formula; space group; case; method; remark; result
amorphous Al₂O₃ with a surface OH density of 7.2 nm⁻²; -; "C atom (in a molecule with no bond to the surface; bonded to H, 2 C and Ru; one of 5 alike) of intact adsorbed (2,4-dimethylpentadienyl)(ethylcyclopentadienyl)ruthenium, θ = 0.90 nm⁻²"; r2SCAN on r2SCAN+rVV10 geometries; "one small patch, and a learned potential made the glass; the surface is metastable, as it has a lower form"; "net Bader charge of the carbon atom in the ground state -0.14 e; C Bader charge (core-hole state, incl. hole charge) -1.19 e; Bader electron gain ΔN of the adsorbate in response to core ionization (overestimates the transferred charge) 0.07; highest minus lowest initial-state C 1s core-level shift (CLS) among like atoms 0.21 eV"
diffusion of the Si vacancy along the coincidence interface of C54 TiSi2(001) with Ta-terminated WC-type TaN(0001); -; matched at 7:19 surface cells, rotated by 4.2°, TaN strained by -1.2% and -1.8%, with a the shortest axis and c the longest; RPBE; "the same calculation in r2SCAN missed its lab check; an idealized interface"; "migration energy barrier in the [110] direction 0.49 eV; in-plane migration barrier perpendicular to [110] 0.49 eV; minimum migration barrier over directions, relative to the bulk value 0.09 eV; migration barrier in the easiest direction minus the bulk's, plus the segregation energy -1.09 eV"
amorphous Na₂Si₂O₅ network; -; one H2O molecule, at one cell's bottleneck, in a ring of 4 Na, 2 Si and 6 O atoms, centred 1.94 Å from the nearest atom of the undisturbed glass, closest contact H to O 1.48 Å; PBE0-D3(BJ) on r2SCAN+rVV10 geometries; "not checked against measurements; a learned potential made the glass; bonds of the glass change; for the intact gas, which may also react with the glass; one of the path's saddles is unconfirmed, so the barrier may be too low; a lower path may be missing"; "bottleneck energy of the easiest permeation path through the glass, relative to the permeant in vacuum 0.26 eV; overall diffusion barrier along the optimal minimum-energy path (MEP) through the glass, referenced to the lowest-energy site 1.34 eV"
amorphous Al₂O₃ sandwiched between Mo(110) electrodes with 6.2 additional O atoms/nm²; -; "interstitial H (3.3 Å into the electrode from the electrode's outer plane; nearest its centre are H at 0.0 Å, Mo at 1.9 Å and Mo at 1.9 Å) in a stack"; PBEsol on r2SCAN geometries; "atoms' shifts narrowly missed their lab check; one small model of the interface; the stack has a lower, rebuilt form"; "defect-induced initial-state Mo 3d binding-energy shift averaged over 2 atoms 1.9 Å from the defect center (lower-valued of 2 site types at that distance) -0.01 eV; change in Mo 3d binding energy on introducing the defect (initial-state model, 2-atom average for the higher-valued of 2 kinds of site 1.9 Å from the defect centre) 0.02 eV; mean defect-induced chemical shift of the molybdenum 3d binding energy (initial state, 2 atoms at 2.7 Å from the defect centre) 0.01 eV; change in initial-state Mo 3d binding energy caused by the defect at one atom 3.0 Å from its centre 0.02 eV; change in initial-state Mo 3d binding energy caused by the defect at one atom 3.1 Å from its centre 0.03 eV; mean defect-induced chemical shift of the molybdenum 3d binding energy (initial state, 2 atoms at 3.5 Å from the defect centre) 0.01 eV"
TaCl₅ on θ-TaN(0001), clean Ta-terminated slab; -; coverage 1.12 per nm², reacted: split into TaCl3 (on Ta) and 2 × Cl (on Ta), 2 Ta-Cl bonds opened; r2SCAN+rVV10; "this method missed its lab check; the surface is metastable, as it has a lower form; other products may be lower"; energy change on reactive adsorption of the gas-phase molecule (negative if exothermic) -7.41 eV
Si–C bond-breaking reaction in NH₃-assisted aqueous hydrolysis of a low-k organosilicate, modeled by the Si(OSiH₃)₂(OH)-CH₃ cluster; -; 1 M etchant, 3 more waters treated explicitly, associative channel; r2SCAN-D4/SMD//B3LYP-D4; "this method missed its lab check; the change with temperature is unreliable"; decadic logarithm of the Eyring–Polanyi rate per bond in s⁻¹ at 80 °C with etchant at 1 mol dm⁻³ -11.0
wurtzite AlN; P63mc; Si on Al's site next to a vacancy of Al, net spin 2 μB at charge 0 and 1 μB at charge -1; DFT-HSE06; "the carrier moves to other atoms on the way, and a lower barrier may exist; the carrier changes its orbital on the way; from an extrapolated curve; such barriers missed their lab check, and real ones can be far lower"; classical barrier to hole trapping by the defect in charge state -1, from configuration-coordinate curves 1.40 eV
intermediate 3 for the HF₂⁻-mediated scission of the Ta–O bond in TaO(OH)₂–OTaO(OH)₂ (model cluster for Ta₂O₅) in water; -; "4 further explicit waters, etchant at 1 mol/L, a path on which the metal first binds the new group; at this point: with the bond whole and a new group other than water on the metal"; B3LYP-D4/C-PCM; -; Ta–O(leaving group) distance 2.099 angstrom
zinc-blende SiGe; F-43m; Tc on Si's site, an ordered alloy, charge 0, spin 1/2, about D2d symmetry; PBEsol on HSE06 geometries; "another electronic state than HSE06's; not a gapped ground state in this method"; "integrated spin density summed over all Ge sites 0.32 electrons; integrated spin density summed over all Si sites 0.36 electrons; integrated spin density summed over all Tc sites 0.33 electrons"
amorphous SiO₂ surface with 4.1 OH groups per nm²; -; "band of the Si-O stretch of OH bonded to Mo and Si (mixed with the Si-O stretch of OH bonded to Si; one mode per cell) at the reacting site before the step O-H* + O-MoOCl3* → (O)2MoOCl2* + HCl (earlier: MoOCl4 binds at O-H and loses Cl as HCl), lateral cell size 1.5 nm²"; DFT-PBEsol; "not checked against measurements; one small patch, and a learned potential made the glass; rough, from few k-points"; IIR per cell (in-plane, x + y) 590 km/mol
surface reaction SiBrCl₂_ads → SiCl₂_ads + Br_ads on tetragonal MoSi₂(110) terminated by both Mo and Si atoms; -; -; harmonic transition-state theory on optB88-vdW//rev-vdW-DF2; the same calculation in rev-vdW-DF2 missed its lab check on barriers; "decadic logarithm of the forward rate coefficient in s⁻¹ at 200 °C 12.8; decadic logarithm of the forward rate coefficient in s⁻¹ at 300 °C 12.8; decadic logarithm of the forward rate coefficient in s⁻¹ at 400 °C 12.8; log10(k_rev/s⁻¹) at 300 °C, per site at unit coverages 11.4"
the reaction CCHCHCHC* → CHCHC* + CHC* on Sc/Si-terminated ScSi(010) (axes c < a < b); -; -; rev-vdW-DF2; not checked against measurements; ΔE_rxn (species adsorbed separately) 0.64 eV
Ru; P6₃/mmc, #194; ordered alloy with Pd substituting for 1 of 16 Ru atoms, neutral Ru₁₅Pd supercell, space group P-6m2, uniaxial tension along [0001], all other stress components relaxed; DFT-PBEsol; -; "Cauchy stress at 10% tensile strain 38.1 GPa; Cauchy stress at 11.2% tensile strain 38.8 GPa; Cauchy stress at 12.5% tensile strain 38.4 GPa; Cauchy stress at 15% tensile strain 38.6 GPa; Cauchy stress at 17.5% tensile strain 38.0 GPa"
monoclinic ZrO₂; -; titanium-fluorine pair (TiZr–FO), defect charge -1, spin quantum number 1, O lattice site coordinated to 3 Zr, ⟨d⟩ = 2.09 Å, point symmetry approx. C1; DFT-HSE06; -; "integrated spin density summed over all F sites 0.02 electrons; integrated spin density summed over all O sites 0.24 electrons; integrated spin density summed over all Ti sites 1.59 electrons; integrated spin density summed over all Zr sites 0.14 electrons"
the gas-phase protolysis WOClI3 + HI → WOI4 + HCl; -; -; transition-state theory with Eckart tunneling on CCSD(T)//ωB97X-D3(BJ); "the same calculation in ωB97M-V missed its lab check on rates; its basis overbinds saddles with such heavy atoms, so the barrier is probably too low"; "log₁₀ of the second-order rate constant (cm³ molecule⁻¹ s⁻¹) in the infinite-pressure limit at 100 °C -19.0; log₁₀ of the second-order rate constant (cm³ molecule⁻¹ s⁻¹) in the infinite-pressure limit at 200 °C -18.0; log₁₀ of the second-order rate constant (cm³ molecule⁻¹ s⁻¹) in the infinite-pressure limit at 300 °C -17.3; log₁₀ of the second-order rate constant (cm³ molecule⁻¹ s⁻¹) in the infinite-pressure limit at 400 °C -16.8"
amorphous gallium-zinc oxide (2:1 Ga:Zn); -; "Ga atom (with a share of the trapped electrons; neighbours O at 1.83, 1.89 and 1.90 Å; nearest metal Ga at 2.47 Å; 1.27 Å from the defect) at an O vacancy with one H 3.5 Å away (charge -1; as H on metal; the missing O was bonded to 2 Ga and 1 Zn; the metals nearest to the vacant site are Ga at 1.3 Å, Ga at 1.8 Å, Zn at 2.1 Å, Ga at 3.2 Å and Ga at 3.5 Å)"; HSE06 on r2SCAN geometries; "such values missed their lab check; a learned potential made the glass; metals trap two of the electrons"; "⁷¹Ga quadrupolar coupling constant C_Q 19.5 MHz; electric field gradient asymmetry parameter 0.27"
the gas-phase dissociative electron attachment e⁻ + IrCp(CO)(thf) → IrCp(thf)⁻ (as loosely held pieces) + CO; -; thf: tetrahydrofuran; ωB97M-V//ωB97X-D3(BJ); "not checked against measurements; a ground state's spin is unsure"; thermodynamic energy threshold E_thr at 0 K 2.49 eV
HfZrO₄; Pc, #7; nitrogen-aluminum pair (NO–AlHf), polar o-phase, alternating Hf/Zr (001) layers, q = +3, 3-coordinate O site, defect point group C1; DFT-r2SCAN; -; "average N–O bond length over 2 bonds to the defect N 1.346 angstrom; average Al–O bond length over 3 bonds to the defect Al 1.824 angstrom; total spin magnetic moment 1 μ_B"
amorphous indium gallium zinc oxide with an atomic ratio of In:Ga:Zn = 10:1:1; -; "O atom (neighbours Zn at 1.95 Å (which has 4 O), In at 2.18 Å (5 O), In at 2.20 Å (4 O), In at 2.20 Å (5 O); 2.47 Å from the defect) at interstitial H (charge -1; as H on metal; nearest metals In at 1.9 Å, In at 2.0 Å, Zn at 2.5 Å, In at 3.0 Å and In at 3.6 Å)"; HSE06 on r2SCAN geometries; "such values missed their lab check; a learned potential made the glass; usually not the lowest form at this charge"; "¹⁷O quadrupole coupling C_Q (eQV_zz/h) -0.86 MHz; electric field gradient asymmetry parameter 0.88"
Si2CN4; Aea2; Pb on Si's site; r2SCAN with HSE06 band edges; a charge may not be stable; "ZPL energy for electron capture by the -1 charge state 3.25 eV; Franck–Condon shift for electron capture at charge -1 1.10 eV; mean energy of the phonons coupled to electron capture by a center of charge -1 82 meV; classical electron capture barrier for charge state -1 1.04 eV; FWHM at room temperature of the luminescence from electron capture by a centre of charge -1 0.74 eV"
Ce-doped polar orthorhombic HfO₂ (Pca2₁) with Ce on 12.5% of cation sites; -; (001) thin film under 0% biaxial strain, one quasirandom Hf₂₈Ce₄O₆₄ supercell; r2SCAN+rVV10; -; mean atomic charge of O from Bader analysis -1.34 e
alpha-GaN; -; vacancy-aluminum pair (VGa–AlGa), N↑ − N↓ equivalent to 2 μB at q = -1 and 1 μB at q = -2; HSE06 + one-dimensional multiphonon theory; "the carrier changes its orbital on the way; from an extrapolated curve; other routes probably dominate; such values missed their lab check badly, and real capture can be far faster"; "σp(T = 300 K) for direct multiphonon capture of a hole at a defect of charge -2 2.5e-21 cm²; σp(T = 150 K) for direct multiphonon capture of a hole at a defect of charge -2 1.2e-21 cm²; σp(T = 450 K) for direct multiphonon capture of a hole at a defect of charge -2 1.1e-20 cm²; Cp (300 K, direct multiphonon capture, defect charge q = -2 before capture) 2.6e-14 cm³/s; thermal activation energy of σp near 300 K, hole capture by the defect in charge state -2 0.07 eV"
MgZn3Se4; P-43m; Be on Mg's site, an ordered alloy, with the pure elements as reservoirs; DFT-HSE06; not checked against measurements; "formation energy with the Fermi level at midgap 1.00 eV; lowest-formation-energy charge state at midgap 0.00 e; charge-state 0 formation energy (EF at the VB maximum) 1.00 eV"
an As vacancy near the interface of Al2O3 on In0.5Ga0.5As(110); -; 5.0 Å into the In0.5Ga0.5As from interface 1, the upper (110) face of In0.5Ga0.5As against Al2O3, at a site bonded to 2 Ga + 2 In; DFT-HSE06; "one site in one model; includes a wider rearrangement of the stack; this method missed its lab check; includes rebonding"; mass-weighted structural difference between the equilibrium geometries in charge states +1 and -1 51.6 amu^½ Å